r2SCAN + spin-orbit coupling run on RbK₂CdF₅ [Immm] finished: spin splitting of the valence band = 0.00 meV, valence-band spin-splitting strength αv = 0.00 eV Å, conduction band spin-splitting energy = 0.00 meV, conduction-band spin-splitting constant α = 0.00 eV Å
r2SCAN + spin-orbit coupling run on Ba2MoO5 [Pna21] finished: spin splitting of the valence band = 0.00 meV, conduction band spin-splitting energy = 0.00 meV
r2SCAN + spin-orbit coupling run on LiUO₂(AsO₄)·4H₂O [P4/n] finished: spin splitting of the valence band = 0.00 meV, valence-band spin-splitting strength αv = 0.00 eV Å, conduction band spin-splitting energy = 0.00 meV, conduction-band spin-splitting constant α = 0.00 eV Å
r2SCAN + spin-orbit coupling run on Bi₂CdPtO₆ [R3] finished: spin splitting of the valence band = 120 meV, valence-band spin-splitting strength αv = 0.52 eV Å, conduction band spin-splitting energy = 35 meV, conduction-band spin-splitting constant α = 0.39 eV Å
r2SCAN + spin-orbit coupling run on CsNa₂Pb₂Br₇ [I4/mmm] finished: spin splitting of the valence band = 0.00 meV, valence-band spin-splitting strength αv = 0.00 eV Å, conduction band spin-splitting energy = 0.00 meV, conduction-band spin-splitting constant α = 0.00 eV Å
r2SCAN + spin-orbit coupling run on Rb3NaTh2S6 [C2/m] finished: spin splitting of the valence band = 0.00 meV, valence-band spin-splitting strength αv = 0.00 eV Å, conduction band spin-splitting energy = 0.00 meV, conduction-band spin-splitting constant α = 0.00 eV Å
r2SCAN + spin-orbit coupling run on C₈H₁₅AlN₄O₈P₂ [P1̄] finished: spin splitting of the valence band = 0.00 meV, valence-band spin-splitting strength αv = 0.00 eV Å, conduction band spin-splitting energy = 0.00 meV, conduction-band spin-splitting constant α = 0.00 eV Å
r2SCAN + spin-orbit coupling run on C₉H₁₆N₂O₃ [P1̄] finished: spin splitting of the valence band = 0.00 meV, valence-band spin-splitting strength αv = 0.00 eV Å, conduction band spin-splitting energy = 0.00 meV, conduction-band spin-splitting constant α = 0.00 eV Å
r2SCAN + spin-orbit coupling run on BaP2TeS8 [R-3] finished: spin splitting of the valence band = 0.00 meV, valence-band spin-splitting strength αv = 0.00 eV Å, conduction band spin-splitting energy = 0.00 meV, conduction-band spin-splitting constant α = 0.00 eV Å
r2SCAN + spin-orbit coupling run on LaAsTe [Pnma] finished: spin splitting of the valence band = 0.00 meV, valence-band spin-splitting strength αv = 0.00 eV Å, conduction band spin-splitting energy = 0.00 meV, conduction-band spin-splitting constant α = 0.00 eV Å
r2SCAN + spin-orbit coupling run on BaYScO₄ [Pnma] finished: spin splitting of the valence band = 0.00 meV, valence-band spin-splitting strength αv = 0.00 eV Å, conduction band spin-splitting energy = 0.00 meV, conduction-band spin-splitting constant α = 0.00 eV Å
r2SCAN + spin-orbit coupling run on RbLiLaBr₅ [C2/c] finished: spin splitting of the valence band = 0.00 meV, valence-band spin-splitting strength αv = 0.00 eV Å, conduction band spin-splitting energy = 0.00 meV, conduction-band spin-splitting constant α = 0.00 eV Å